DFT results

Compound & Space group & Functional & Remark & Result \\
\hline
ScCo$_4$P$_2$ & P4$_2$/mnm & r2SCAN meta-GGA & - & reflectance at 450 nm 49 %; reflectance at 550 nm 52 %; reflectance at 633 nm 58 %; reflectance at 650 nm 59 % \\
RbGaPH & P3m1 & r2SCAN meta-GGA & - & electron mass m* in the basal (ab) plane 0.13 m_0; electron effective mass along c 0.56 m_0 \\
Rb2BaPa2S7 & I4/mmm & r2SCAN+rVV10 & - & Pa–S nearest-neighbor distance 2.48 Å; Rb–S nearest-neighbor distance 3.31 Å; Ba–S nearest-neighbor distance 3.52 Å \\
ZrPdCu$_2$ & Cmcm & r2SCAN meta-GGA & - & Pd quadrupolar coupling constant C$_Q$ (absolute value) 330 MHz; highest nuclear quadrupole resonance frequency of palladium 98.8 MHz; principal EFG component V$_{zz}$ at the Cu site 0.91 ×10²¹ V/m²; η$_Q$(Cu) 0.86; Cu quadrupolar coupling constant C$_Q$ (absolute value) 4.85 MHz; highest nuclear quadrupole resonance frequency of copper 2.71 MHz \\
Sc2Hf2Sn2N & I4/mmm & r2SCAN meta-GGA & - & Sc 3d partial density of states at the Fermi level per eV per Sc atom 1.17; Hf 5d partial density of states at the Fermi level per eV per Hf atom 0.79; Sn 5s partial density of states at the Fermi level per eV per Sn atom 0.003; Sn 5p partial density of states at the Fermi level per eV per Sn atom 0.18; N 2p partial density of states at the Fermi level per eV per N atom 0.069 \\
Bi5Ti2O12 & C2/m & r2SCAN meta-GGA & - & ⟨V$_{Bader}$⟩(Bi) 17.2 Å^3; ⟨V$_{Bader}$⟩(Ti) 6.9 Å^3; ⟨V$_{Bader}$⟩(O) 13.9 Å^3 \\
Ba2Ag7Ga2 & C2/m & r2SCAN meta-GGA & - & Drude plasma frequency 3.62 eV; r.m.s. Fermi speed 5.49 ×10⁵ m/s; ρλ 21.7 ×10⁻¹⁶ Ω m²; min. plasma freq. 3.07 eV; max. plasma freq. 4.10 eV; ρλ along the most favorable axis 17.0 ×10⁻¹⁶ Ω m² \\
BaCu$_3$Zn$_2$ & P6/mmm & r2SCAN meta-GGA & - & Ba 5d partial density of states at the Fermi level per eV per Ba atom 0.99; Cu 3d partial density of states at the Fermi level per eV per Cu atom 0.083; Zn 3d partial density of states at the Fermi level per eV per Zn atom 0.013 \\
Ti4CoBi2 & I4/mcm & r2SCAN meta-GGA & metallic, and in good metals electrons carry most of the heat & bulk modulus divided by modulus of rigidity 1.57; P-wave velocity V$_P$ 4.42 km s⁻¹; v$_t$ 2.60 km s⁻¹; average sound velocity 2.88 km s⁻¹; Debye temperature 319 K; κ$_{ph}$,min 0.74 W/m·K \\
NaTlThCl$_6$ & P$\bar{3}$1c & r2SCAN+rVV10 & - & Th–Cl nearest-neighbor distance 2.69 Å; Na–Cl nearest-neighbor distance 2.78 Å; Tl–Cl nearest-neighbor distance 3.16 Å \\
Sr$_4$AgGa$_3$ & Pmm2 & r2SCAN meta-GGA & - & ⟨q$_{Bader}$⟩(Sr) 1.28 e; ⟨q$_{Bader}$⟩(Ag) -1.31 e; ⟨q$_{Bader}$⟩(Ga) -1.27 e \\
Ca$_3$Ce$_2$HfP$_6$ & C2/m & r2SCAN meta-GGA & - & electron density-of-states effective mass 4.2 m_0; N$_c$ at 300 K 2.2e+20 cm^-3; energy separation to the next conduction band 0.00 eV; hole effective mass m$_h$* 0.94 m_0; density-of-states mass m$_d$* for holes 1.5 m_0; hole effective density of states (Nv) at 300 K 4.7e+19 cm^-3 \\
PrFeGe3 & I4mm & r2SCAN meta-GGA & 4f moments left out & volume scaling exponent of the magnetic moment 3.48; inverse volume compressibility 85.1 GPa \\
FePd$_6$Cu$_5$ & Cmmm & r2SCAN meta-GGA & - & net magnetic moment μ 0.37 Bohr magnetons per atom \\
C$_{10}$H$_{18}$BF$_3$NO$_3$PS & P$\bar{1}$ & r2SCAN+rVV10 shifted to the HSE06 gap & - & direct-transition absorption onset at α = 1 × 10⁴ cm⁻¹ 4.43 eV; computed offset of the absorption onset above the band gap 0.03 eV; direct-transition absorption onset at α = 10 × 10⁴ cm⁻¹ 4.44 eV; direct optical absorption coefficient α at λ = 589 nm 0.00 per μm; ideal solar conversion efficiency of a 0.5 micron thick PV cell without phonon-assisted absorption 0.0 % \\
Ta$_5$W$_5$Mo$_2$ & C2/m & r2SCAN meta-GGA & - & maximum ρλ over the transport axes 11.1 ×10⁻¹⁶ Ω m² \\
Ta4Sb & I4/m & r2SCAN meta-GGA & - & ⟨V$_{Bader}$⟩(Ta) 17.5 Å^3; ⟨V$_{Bader}$⟩(Sb) 22.8 Å^3 \\
LaCuAl$_{11}$ & C2/m & r2SCAN meta-GGA & - & ⟨q$_{Bader}$⟩(La) 1.28 e; ⟨q$_{Bader}$⟩(Cu) -1.43 e; ⟨q$_{Bader}$⟩(Al) 0.01 e \\
ScZn2Sn2 & Cmcm & r2SCAN meta-GGA & - & principal EFG component V$_{zz}$ at the Sc site 0.08 ×10²¹ V/m²; η$_Q$(Sc) 0.22; Sc quadrupolar coupling constant C$_Q$ (absolute value) 0.425 MHz; highest nuclear quadrupole resonance frequency of scandium 0.091 MHz \\
Sr4Fe3MoO12 & P4/mmm & r2SCAN+U & - & absolute difference between majority- and minority-spin VBM energies 0.28 eV; E$_{CBM}$(opposite spin) − E$_{CBM}$ 0.91 eV \\
SrCa$_2$Mg$_2$In$_2$ & R$\bar{3}$m & r2SCAN meta-GGA & - & reflection dip wavelength λ$_{dip}$ 420 nm; reflectivity at the dip 48 % \\
Ca$_2$NiRuSn$_4$ & Amm2 & r2SCAN meta-GGA & - & reflectance at 450 nm 46 %; reflectance at 550 nm 47 %; reflectance at 633 nm 44 %; reflectance at 650 nm 44 % \\
KLiTiN$_2$ & C2/m & r2SCAN meta-GGA & - & m*$_h$,b 0.56 m_0; hole effective mass at 5° from the c axis 7.2 m_0 \\
Cu$_5$ZnO$_8$ & F$\bar{4}$3m & r2SCAN meta-GGA & - & electron density-of-states effective mass 2.4 m_0; N$_c$ at 300 K 9.1e+19 cm^-3; E(next same-spin CB) − E(lowest CB) 0.43 eV; hole effective mass m$_h$* 2.6 m_0; density-of-states mass m$_d$* for holes 8.7 m_0; hole effective density of states (Nv) at 300 K 6.4e+20 cm^-3 \\